First-principles data

Rb4AuBrCl2 in I4/mmm / r²SCAN+rVV10 / average Bader volume per Rb atom 29.2 Å³ / average Bader volume per Au atom 49.7 Å³ / average Bader volume per Br atom 46.5 Å³ / average Bader volume per Cl atom 42.3 Å³
Ba2Rh2In in Immm / r2SCAN / average interband dielectric loss factor ε″ over the 800–2500 nm band 24